{"formula": "Hg₂Zn₃S₂Te₃", "sg": "R3m, no. 160", "case": "-1% (101̄0) biaxial strain", "xc": "DFT (PBEsol)", "strain energy per atom [meV/atom]": 1.297, "avg. in-plane stress (+ = tension) [GPa]": -0.811}
{"formula": "InGa₃As₂SbP", "sg": "Pm, no. 6", "xc": "SCAN", "remark": "doubtful: it includes the strain energy of another functional's geometry", "E_f [eV atom⁻¹]": -0.3}
{"formula": "In₃GaP₂As₂", "sg": "P3m1, no. 156", "xc": "PET-MAD-S 1.6 (machine-learned potential)", "E_f [eV atom⁻¹]": -0.4}
{"formula": "Mg₃Pt₄Zn", "sg": "I4/mmm, no. 139", "xc": "DFT (r2SCAN)", "theoretical electronic band gap [eV]": 0.0}
{"formula": "C2ClNO", "sg": "P-1", "case": "at 1.5 GPa", "xc": "SCAN+rVV10", "theoretical direct band gap [eV]": 3.328}
{"formula": "AlB₄N₅", "sg": "R3m, no. 160", "case": "20 GPa", "xc": "DFT (r2SCAN)", "average volume per atom [A^3/atom]": 6}
{"formula": "Zr₄Ta₄HgAu₃", "sg": "I4mm, no. 107", "xc": "DFT (r2SCAN)", "DOS near EF (about ±0.4 eV) [states/eV per atom]": 0.795}
{"formula": "Li₂O", "sg": "Pnma, no. 62", "case": "uniaxially strained by +1.6% along [100], zero transverse strain", "xc": "LC-ωPBE", "theoretical direct band gap [eV]": 13.13}
{"formula": "Ca2LiO2Br", "sg": "R-3m", "xc": "DFT (PBEsol)", "remark": "without LO-TO splitting", "ω_max(Γ) [cm⁻¹]": 794}
{"formula": "AlAu₃", "sg": "Pm3̄m, no. 221", "xc": "DFT (PBEsol)", "remark": "without LO-TO splitting", "ω_max(Γ) [cm⁻¹]": 170}
{"formula": "D019 Ti₃Ga", "xc": "DFT (PBEsol)", "remark": "without LO-TO splitting", "ω_max(Γ) [cm⁻¹]": 288}
{"formula": "La₂Ni", "sg": "I4/mcm, no. 140", "xc": "MS0", "average volume per atom [A^3/atom]": 26}